DFT results

the gas-phase protolysis Pt(CH3)3Cp + HCl → Pt(CH3)2CpCl + CH4
functional: transition-state theory with Eckart tunneling on ωB97M-V//ωB97X-D3(BJ)
remark: this method missed its lab check on rates
log10 of the reaction probability per collision (100 °C, high-pressure limit): -22.0
log10 of the reaction probability per collision (200 °C, high-pressure limit): -18.4
log10 of the reaction probability per collision (300 °C, high-pressure limit): -16.0
log10 of the reaction probability per collision (400 °C, high-pressure limit): -14.4

N at the Σ7 (321)[-111] symmetric tilt grain boundary in fcc Rh, one solute atom per 0.81 nm²
functional: RPBE
remark: only its sign in r2SCAN was checked against measurements
Rice-Wang change in the work of separation per solute atom (negative if embrittling) (solute left where the cleavage finds it): -1.18 eV

substrate-free HfO<sub>2</sub> film with a thickness of 4 cation layers, cut parallel to the (101) plane of the polar Pca21 crystal, polarization along c, 1 F⁻ adsorbed on the positive surface and 1 O replaced by F on the negative surface per 36 Å² cell
functional: one-shot HSE06 on r2SCAN+rVV10 orbitals and geometries
remark: this method missed its lab check; the k-mesh can miss a band edge
ionisation energy (from the bulk band edge, polarization's positive face): 8.05 eV
ionisation energy (from the bulk band edge, polarization's negative face): 8.74 eV

wurtzite AlN:Si with 12.5% cation-site substitution and 4.17% of cation sites vacant for charge compensation, unstressed, one Al<sub>40</sub>Si<sub>6</sub>N<sub>48</sub> SQS, +P to −P along the lowest unconstrained path located, 48 f.u. switched
functional: DFT (PBEsol)
remark: not checked against measurements
switching barrier: 80.0 meV per formula unit

first transition state in the aqueous cleavage of the Y-O bond of YCl2(H2O)-OY(OH)2(H2O) (a cluster model of Y2O3) by H2O2 (keeping its O-O bond), 3 further explicit waters, etchant at 1 mol/L, a path on which the metal first binds the new group; at this point: Y-O forms
functional: ωB97M-V/SMD//B3LYP-D4
Y-O Wiberg bond order (bond to the leaving group): 0.37
intrinsic atomic orbital charge on the central Y: 1.26 e
intrinsic atomic orbital charge on the leaving O: -0.81 e
Y-O Wiberg bond order (forming bond): 0.08

Ru (space group Fm-3m), Ru vacancy at the coherent twin boundary on (111)
functional: r2SCAN meta-GGA
remark: not checked against measurements; the reference site may not be converged
segregation energy (on the site nearest the fault plane, negative if bound): -0.083 eV
segregation energy (on the lowest site near the fault, negative if bound): -0.144 eV

anatase (TiO<sub>2</sub>), H–vacancy defect pair (H<sub>i</sub>–V<sub>O</sub>), q = +1
functional: r2SCAN meta-GGA
remark: such values missed their lab check; the H fills the vacancy
initial-state O 1s binding-energy shift from the perfect crystal (mean over 2 atoms 2.4 Å from the defect's centre): 0.28 eV
initial-state O 1s binding-energy shift from the perfect crystal (mean over 4 atoms 2.7 Å from the defect's centre): 0.11 eV
initial-state O 1s binding-energy shift from the perfect crystal (mean over 2 atoms 3.0 Å from the defect's centre): 0.07 eV
initial-state O 1s binding-energy shift from the perfect crystal (mean over 2 atoms 3.1 Å from the defect's centre): 0.08 eV
initial-state O 1s binding-energy shift from the perfect crystal (mean over 2 atoms 3.7 Å from the defect's centre): 0.06 eV
initial-state O 1s binding-energy shift from the perfect crystal (mean over 2 atoms 3.8 Å from the defect's centre): 0.30 eV

CsCl-type RhAl(110) with one adsorbed F atom per cell, 100 Å² surface cell
functional: r2SCAN meta-GGA
mean Al-F bond length between added atoms and the substrate: 1.71 Å